mTASK run on SnHf2S2Se4 (C2) finished: average electron effective mass = 0.47 m0
GAM run on Be2 Cd1 Se4 Zn1 (#156) finished: average electron effective mass = 0.15 m0
DFT (LDA) run on Ba2 H1 Sb1 (#129) finished: average electron effective mass = 0.15 m0
HISS run on Cu6 S2 Se1 (#139) finished: average electron effective mass = 0.10 m0
DFT-r2SCAN run on Hg1 Na2 Se4 Si1 (#121) finished: average electron effective mass = 0.19 m0
DFT-r2SCAN run on H4 P3 Ra4 Sb1 (#160) finished: average electron effective mass = 0.51 m0
DFT-PBEsol run on Sr4S3Se (Pm-3m) finished: average electron effective mass = 0.39 m0
HLE17 run on H1 In1 Rb1 Sb1 (#156) finished: average electron effective mass = 0.09 m0
DFT-PBEsol run on In1 Pt1 Ta1 (#216) finished: average electron effective mass = 0.21 m0
r2SCAN+D3(BJ) run on As3 Bi1 S6 (#26) finished: average electron effective mass = 0.39 m0
DFT-PBEsol run on In1 N6 Sc5 (#47) (remark: doubtful) finished: average electron effective mass = 0.24 m0
DFT-r2SCAN run on GdScCu2O2Te2 (P4mm) finished: average electron effective mass = 0.97 m0
WC run on Ag2 Pb1 S2 (#164) (remark: doubtful: the gap is so narrow that the bands may be inverted) finished: average electron effective mass = 0.14 m0
DFT-PBEsol run on Hf2 O6 Pb1 Sr1 (#44) finished: average electron effective mass = 0.48 m0
mTASK run on As1 Ba4 Br2 Cl3 (#44) finished: average electron effective mass = 0.59 m0
MS0 run on Br6 Cs2 Mn1 Sr1 (#225) (remark: doubtful) finished: average electron effective mass = 1.93 m0
AK13 run on Ca1 I6 Sr2 (#189) finished: average electron effective mass = 1.00 m0
HLE17 run on Ge1 Si11 (#25) finished: average electron effective mass = 0.31 m0
DFT-r2SCAN run on Mg1 O4 Y2 (#74) finished: average electron effective mass = 0.44 m0
r2SCAN+D3(BJ) run on Mo1 S3 Se3 W2 (#8) (remark: doubtful) finished: average electron effective mass = 0.60 m0
DFT-r2SCAN run on Al1 Ga1 In1 P3 (#9) (remark: doubtful) finished: average electron effective mass = 0.37 m0
DFT-r2SCAN run on Ge3 S2 Se2 Sn2 Te1 (#8) finished: average electron effective mass = 0.25 m0
DFT-HSE06 run on Ba1 K2 Sb2 Sr1 (#115) finished: average electron effective mass = 0.22 m0
HLE17 run on K1 Rb1 S4 Sc2 (#187) finished: average electron effective mass = 1.10 m0
DFT-r2SCAN run on H6 Li2 Mg1 Zn1 (#146) finished: average electron effective mass = 0.41 m0
DFT-r2SCAN run on Bi1 Ca4 I1 Te2 (#139) (remark: doubtful) finished: average electron effective mass = 0.36 m0
DFT-r2SCAN run on Ga1 Ge1 K1 S1 Se3 (#1) finished: average electron effective mass = 0.44 m0
SOGGA11 run on C3 Si2 Ti1 (#186) finished: average electron effective mass = 1.79 m0
SCAN+rVV10 run on Cl4 Li1 Mg1 Na1 (#10) finished: average electron effective mass = 0.41 m0
DFT (LDA) run on TeAsBr (P63mc) finished: average electron effective mass = 0.21 m0
optB88-vdW run on Sr6Te5Se (C2/m) (remark: doubtful) finished: average electron effective mass = 0.31 m0
DFT-PBEsol run on N1 P1 Sr3 (#8) finished: average electron effective mass = 0.23 m0